DFT results

When RbCaH2F [P4/mmm] (+1.6% uniaxial strain along [100]) is calculated with DFT (r2SCAN), the energy relative to the unstrained cell is 0.764 meV/atom and the uniaxial stress, positive in tension is 0.833 GPa.